Computed values

Within PBE, the AsCoPd(010) surface [#62] (7.4 Å thin film) is found to have a surface energy of 1.4 J/m2.
Within PBEsol, a substitutional N impurity at the O site (site 5 of 5) in O4SiTi [#5] (4.17% N-doped) is found to have a lattice constant a of 5.611 Å, a lattice constant b of 9.682 Å, a lattice constant c of 9.088 Å, a mean distance from the doped site to its 2 nearest neighbours of 1.786 Å and a change in volume per atom of 0.361 %.